DFT results

Se (Pm-3m, No. 221)
functional: r2SCAN+D3(BJ)
density of states within about 0.4 eV of the Fermi energy: 0.486 states/eV per atom

Na2BaNBr (P4/mmm, No. 123), Cd-on-Na substitution (Cd_Na), 6.25% Cd
functional: PBEsol
density of states within about 0.4 eV of the Fermi energy: 0.209 states/eV per atom

Re2Al (I4/mmm)
functional: revPBE
density of states within about 0.4 eV of the Fermi energy: 0.431 states/eV per atom

Ag3Zn (Pm-3m, No. 221), neutral missing Ag atom (v_Ag), 32-atom cell
functional: revPBE+D3(BJ)
density of states within about 0.4 eV of the Fermi energy: 0.268 states/eV per atom

ZrTiSiGe (Pm)
functional: r2SCAN
density of states within about 0.4 eV of the Fermi energy: 0.384 states/eV per atom

BaSrZrNbO6 (F-43m), neutral Zr-on-Sr antisite, 40-atom cell
functional: PBEsol
density of states within about 0.4 eV of the Fermi energy: 0.342 states/eV per atom

HfRuP (P31m, No. 157), neutral O interstitial (O_i), 27-atom cell
functional: r2SCAN
density of states within about 0.4 eV of the Fermi energy: 0.383 states/eV per atom

FeSb (Cmcm, No. 63), P-on-Sb substitution (P_Sb), 1 in 16
functional: PBEsol
density of states within about 0.4 eV of the Fermi energy: 0.853 states/eV per atom
spin polarisation near the Fermi level: -3.07 %
total magnetic moment per cell: 0.348 μ_B
largest local magnetic moment (spin contribution): 1.529 μ_B

TiMoS4 (P-6m2, No. 187), Se-on-S substitution (Se_S) (next to 3 Mo), 1 in 16
functional: PBE+D3(BJ)
density of states within about 0.4 eV of the Fermi energy: 0.243 states/eV per atom

Hf2InC MAX phase (P63/mmc, No. 194), Sn-on-In substitution (Sn_In), under +1.5% of biaxial strain in the (0001) plane (on the ordered crystal's own axes), 12.5% Sn
functional: PW91
density of states within about 0.4 eV of the Fermi energy: 0.267 states/eV per atom

CSi3 (C2/m, No. 12)
functional: PBEsol
density of states within about 0.4 eV of the Fermi energy: 0.167 states/eV per atom

TaS2, Fe substituting for Ta in a sheet, 1 in 12
functional: PBE
remark: doubtful
density of states within about 0.4 eV of the Fermi energy: 0.322 states/eV per atom

Be4NiSi (F-43m, No. 216)
functional: r2SCAN
remark: doubtful
density of states within about 0.4 eV of the Fermi energy: 0.235 states/eV per atom

CsCl-type CoAl
functional: PW91
remark: doubtful: the average over energy may be far from the value at the Fermi level itself, and can even change the other way
density of states within about 0.4 eV of the Fermi energy: 0.441 states/eV per atom

MoTe2, neutral missing Te atom (v_Te) (site 2 of 2) in a sheet, 36-atom cell
functional: LDA
density of states within about 0.4 eV of the Fermi energy: 0.334 states/eV per atom

CoNiAl2 (P21, No. 4), neutral Ni-on-Co antisite (Ni_Co), 32-atom cell
functional: r2SCAN
density of states within about 0.4 eV of the Fermi energy: 0.625 states/eV per atom

TaW (Cmmm, No. 65), Fe-on-W substitution (Fe_W), 25% Fe
functional: r2SCAN
density of states within about 0.4 eV of the Fermi energy: 0.748 states/eV per atom
spin polarisation near the Fermi level: 7.17 %
total magnetic moment per cell: 1.397 μ_B
largest local magnetic moment (spin contribution): 2.337 μ_B

Zr3CN (R3c, No. 161), neutral missing N atom (v_N), 30-atom cell
functional: PBE
density of states within about 0.4 eV of the Fermi energy: 0.632 states/eV per atom

Pd2Si (P31m), neutral H interstitial, 27-atom cell
functional: LDA
density of states within about 0.4 eV of the Fermi energy: 0.165 states/eV per atom

NiAs-type MoN (P63/mmc), (10-10) surface, 5.0 Å film
functional: LDA
density of states within about 0.4 eV of the Fermi energy: 0.565 states/eV per atom

ordered Ge0.5Si2Sn0.5C2 (Cm, No. 8)
functional: PBEsol
density of states within about 0.4 eV of the Fermi energy: 0.136 states/eV per atom

Heusler Co2MnGa (Fm-3m), Zn substituting for Ga, 1 in 8
functional: PBE
remark: doubtful
density of states within about 0.4 eV of the Fermi energy: 0.689 states/eV per atom
spin polarisation near the Fermi level: 54.10 %

Ru2CoNi (Pmmm, No. 47)
functional: r2SCAN
density of states within about 0.4 eV of the Fermi energy: 1.160 states/eV per atom
spin polarisation near the Fermi level: -4.99 %
largest local magnetic moment (spin contribution): 1.674 μ_B

Si7C (P-43m)
functional: r2SCAN
density of states within about 0.4 eV of the Fermi energy: 0.052 states/eV per atom
ΔE_mix vs. Fd-3m C and Fd-3m Si: 170.2 meV per atom